{"compound": "A15 Nb3Te", "system": "(321) slab", "method": "r2SCAN+rVV10", "surface energy [J m-2]": 2.06}
{"compound": "AgAsO3", "space_group": "P-1", "system": "(10-1) slab", "method": "r2SCAN", "surface energy [J m-2]": 0.29}
{"compound": "Ga5Mg", "space_group": "P6/mmm", "system": "(10-13) slab", "method": "r2SCAN+rVV10", "remark": "perhaps lowered by a distortion", "surface energy [J m-2]": 0.22}
{"compound": "Ga5As3Te3", "space_group": "Cm", "system": "(111) surface", "method": "r2SCAN", "surface energy [J m-2]": 0.59}
{"compound": "AsHf3", "space_group": "C2/c", "system": "(100) slab", "method": "r2SCAN", "surface energy [J m-2]": 1.80}
{"compound": "N2NbZr", "space_group": "P63/mmc", "system": "(10-13) slab", "method": "r2SCAN", "surface energy [J m-2]": 1.64}
{"compound": "Ti3AsN", "space_group": "Cmcm", "system": "(131) surface", "method": "PBEsol", "surface energy [J m-2]": 1.94}
{"compound": "InSe3Y", "space_group": "R3m", "system": "(11-20) slab", "method": "r2SCAN", "surface energy [J m-2]": 0.61}
{"compound": "O16Ti7Zr", "space_group": "P1", "system": "(11-1) slab", "method": "r2SCAN", "surface energy [J m-2]": 1.13}
{"compound": "AlCo4Mn3", "space_group": "I4/mmm", "system": "(211) slab", "method": "r2SCAN", "surface energy [J m-2]": 2.40}
{"compound": "Fe11O24Ti5", "space_group": "P1", "system": "(100) slab", "method": "r2SCAN", "surface energy [J m-2]": 1.16}
{"compound": "CdGa2S2Se2", "space_group": "C2", "system": "(11-1) slab", "method": "r2SCAN+rVV10", "surface energy [J m-2]": 0.64}
{"compound": "Zr3As", "space_group": "P42/n", "system": "(100) surface", "method": "r2SCAN+rVV10", "surface energy [J m-2]": 2.07}
{"compound": "Ag2InGaTe4", "space_group": "I-4", "system": "(110) surface", "method": "r2SCAN+rVV10", "surface energy [J m-2]": 0.39}
{"compound": "Ag3LiPd2", "space_group": "P4/mmm", "system": "(102) slab", "method": "r2SCAN", "surface energy [J m-2]": 1.08}
{"compound": "Heusler GaNi2Zr", "system": "(311) slab, spin-unpolarized", "method": "r2SCAN", "surface energy [J m-2]": 1.97}
{"compound": "SnTe2", "space_group": "I4/mcm", "system": "(213) surface", "method": "r2SCAN+rVV10", "surface energy [J m-2]": 0.28}
{"compound": "Nb5Sb4", "space_group": "I4/m", "system": "(110) slab", "method": "r2SCAN", "surface energy [J m-2]": 0.73}
{"compound": "NaCu7P8N16", "space_group": "I-4", "system": "(101) surface", "method": "r2SCAN", "remark": "may be polar", "surface energy [J m-2]": 1.59}
{"compound": "CaLu2O4", "space_group": "Cmcm", "system": "(110) surface", "method": "r2SCAN", "surface energy [J m-2]": 1.42}
{"compound": "Fe2Ru4Y3", "space_group": "P-1", "system": "(101) slab", "method": "r2SCAN+rVV10", "surface energy [J m-2]": 2.15}
{"compound": "Ca2CrWO6", "space_group": "P21/c", "system": "(111) surface", "method": "r2SCAN", "surface energy [J m-2]": 1.19}
{"compound": "Ba4HfO6", "space_group": "R-3c", "system": "(10-10) slab", "method": "r2SCAN", "surface energy [J m-2]": 0.78}
{"compound": "Na3NbO4", "space_group": "C2/m", "system": "(130) slab", "method": "r2SCAN+rVV10", "surface energy [J m-2]": 1.02}
{"compound": "HgO7P2Pd", "space_group": "C2/c", "system": "(10-1) slab", "method": "r2SCAN", "surface energy [J m-2]": 0.68}
{"compound": "Cd2Se3Zn", "space_group": "Imm2", "system": "(132) slab", "method": "r2SCAN+rVV10", "surface energy [J m-2]": 0.49}
{"compound": "CaAl2O4", "space_group": "Cmcm", "system": "(110) surface", "method": "r2SCAN", "surface energy [J m-2]": 0.95}
{"compound": "Ac4InTe3", "space_group": "Cmmm", "system": "(201) surface", "method": "r2SCAN", "surface energy [J m-2]": 0.48}
{"compound": "CaNbO3", "space_group": "Pnma", "system": "(121) slab", "method": "r2SCAN", "surface energy [J m-2]": 1.43}
{"compound": "Ba3Hf2Se7", "space_group": "I4/mmm", "system": "(100) slab", "method": "r2SCAN", "surface energy [J m-2]": 0.47}
{"compound": "La2O5Sr2", "space_group": "Cmcm", "system": "(130) slab", "method": "r2SCAN", "surface energy [J m-2]": 0.71}
{"compound": "Pr2ScSi2", "space_group": "P4/mbm", "system": "(110) slab", "method": "r2SCAN", "surface energy [J m-2]": 1.33}